First-principles data

Calculations on NiSi2 [Fm-3m] with r²SCAN, quasi-harmonic to first order yield a mean linear thermal expansion at 300 K by r2SCAN of 9.9 10⁻⁶/K, a mean linear thermal expansion from 300 to 1000 K by r2SCAN of 11.1 10⁻⁶/K, a mean Grüneisen parameter at 300 K by r2SCAN of 1.72 and a thermal pressure coefficient at 300 K by r2SCAN of 4.68 MPa/K. Measurements on NiSi2 (Fm-3m) find a linear thermal expansion coefficient of 12.06 10⁻⁶/K.

Calculations on B6O [R-3m] with r²SCAN, quasi-harmonic to first order yield a mean linear thermal expansion at 300 K by r2SCAN of 2.6 10⁻⁶/K, a mean linear thermal expansion from 300 to 1000 K by r2SCAN of 5.3 10⁻⁶/K, a mean Grüneisen parameter at 300 K by r2SCAN of 0.76 and a thermal pressure coefficient at 300 K by r2SCAN of 1.75 MPa/K.

Calculations on cubic perovskite SrFeO3 [Pm-3m] with r²SCAN, quasi-harmonic to first order yield a mean linear thermal expansion at 300 K by r2SCAN of 15.8 10⁻⁶/K, a mean linear thermal expansion from 300 to 1000 K by r2SCAN of 17.5 10⁻⁶/K, a mean Grüneisen parameter at 300 K by r2SCAN of 2.40 and a thermal pressure coefficient at 300 K by r2SCAN of 7.39 MPa/K.

Calculations on L21 Co2FeSi with r²SCAN, quasi-harmonic to first order yield a mean linear thermal expansion at 300 K by r2SCAN of 8.1 10⁻⁶/K, a mean linear thermal expansion from 300 to 1000 K by r2SCAN of 8.8 10⁻⁶/K, a mean Grüneisen parameter at 300 K by r2SCAN of 1.61 and a thermal pressure coefficient at 300 K by r2SCAN of 5.37 MPa/K.

Calculations on Ag2Au3 [P4/m] with r²SCAN, quasi-harmonic to first order yield a mean linear thermal expansion at 300 K by r2SCAN of 18.2 10⁻⁶/K, a mean Grüneisen parameter at 300 K by r2SCAN of 3.01 and a thermal pressure coefficient at 300 K by r2SCAN of 7.05 MPa/K.

Calculations on Th2C2As [C2/c] with r²SCAN, quasi-harmonic to first order yield a mean linear thermal expansion at 300 K by r2SCAN of 6.3 10⁻⁶/K, a mean linear thermal expansion from 300 to 1000 K by r2SCAN of 6.6 10⁻⁶/K, a mean Grüneisen parameter at 300 K by r2SCAN of 1.18 and a thermal pressure coefficient at 300 K by r2SCAN of 1.98 MPa/K.

Calculations on scheelite-type hafnium germanate with r²SCAN, quasi-harmonic to first order yield a mean linear thermal expansion at 300 K by r2SCAN of 4.7 10⁻⁶/K, a mean linear thermal expansion from 300 to 1000 K by r2SCAN of 6.0 10⁻⁶/K, a mean Grüneisen parameter at 300 K by r2SCAN of 1.13 and a thermal pressure coefficient at 300 K by r2SCAN of 3.24 MPa/K.

Calculations on C15 CaNi2 with r²SCAN, quasi-harmonic to first order yield a mean linear thermal expansion at 300 K by r2SCAN of 14.8 10⁻⁶/K, a mean linear thermal expansion from 300 to 1000 K by r2SCAN of 15.4 10⁻⁶/K, a mean Grüneisen parameter at 300 K by r2SCAN of 1.63 and a thermal pressure coefficient at 300 K by r2SCAN of 4.30 MPa/K.

With r²SCAN, quasi-harmonic to first order, we obtain for Au2InRh [P4/mmm] a mean linear thermal expansion at 300 K by r2SCAN of 14.5 10⁻⁶/K, a mean linear thermal expansion from 300 to 1000 K by r2SCAN of 14.7 10⁻⁶/K, a mean Grüneisen parameter at 300 K by r2SCAN of 2.88, a thermal pressure coefficient at 300 K by r2SCAN of 6.87 MPa/K, a thermal expansion along a at 300 K by r2SCAN of 14.7 10⁻⁶/K and a thermal expansion along b at 300 K by r2SCAN of 14.7 10⁻⁶/K.

Calculations on Y5Mo2O12 [C2/m] with r²SCAN, quasi-harmonic to first order yield a mean linear thermal expansion at 300 K by r2SCAN of 7.0 10⁻⁶/K, a mean linear thermal expansion from 300 to 1000 K by r2SCAN of 8.2 10⁻⁶/K, a mean Grüneisen parameter at 300 K by r2SCAN of 1.43 and a thermal pressure coefficient at 300 K by r2SCAN of 3.52 MPa/K.

Calculations on B6CaNi12 [R-3m] with r²SCAN, quasi-harmonic to first order yield a mean linear thermal expansion at 300 K by r2SCAN of 9.0 10⁻⁶/K, a mean linear thermal expansion from 300 to 1000 K by r2SCAN of 10.4 10⁻⁶/K, a mean Grüneisen parameter at 300 K by r2SCAN of 1.47 and a thermal pressure coefficient at 300 K by r2SCAN of 5.06 MPa/K.

Calculations on KLiTe [P4/nmm] with r²SCAN, quasi-harmonic to first order yield a mean linear thermal expansion at 300 K by r2SCAN of 29.7 10⁻⁶/K, a mean Grüneisen parameter at 300 K by r2SCAN of 1.40 and a thermal pressure coefficient at 300 K by r2SCAN of 1.80 MPa/K.